Computed values

Formula	Symmetry	Theory	Remark	Excess enthalpy over a mechanical mixture of Cmcm SrNiSi2 and Cmcm SrNiSn2 [meV per atom]
SnNiSrSi	Pm, monoclinic	optB86b-vdW	doubtful: it includes the strain energy of another functional's geometry	53.13